Simulation summary

| Crystal | Space group | System | Theory | Result |
|---|---|---|---|---|
| A15 V3Au | Pm-3n | - | HSE06 | ΔE$_{f}$ -0.04 eV atom⁻¹ |
| BaZnBO3F | P-6 | +1% biaxial strain in the (11-20) plane | r2SCAN | theoretical direct band gap 4.725 eV |